r²SCAN+rVV10 gives the Fe(001)/P4mm-BaTiO3(001)/Fe(001) junction in short circuit (16 cation planes thick, ending in TiO2 below and BaO above, bcc Fe strained to fit the film, abrupt single-domain model, polarized away from the top interface, reached by spontaneous reversal from the opposite polarity, planes counted from the interface that the polarization points away from) (remark: not checked against measurements) a layer-resolved density of states at EF for cation layer 13 of 0.0013 per eV per cation, a layer-resolved density of states at EF for cation layer 14 of 0.068 per eV per cation, a layer-resolved density of states at EF for cation layer 15 of 0.0028 per eV per cation and a layer-resolved density of states at EF for cation layer 16 of 0.19 per eV per cation.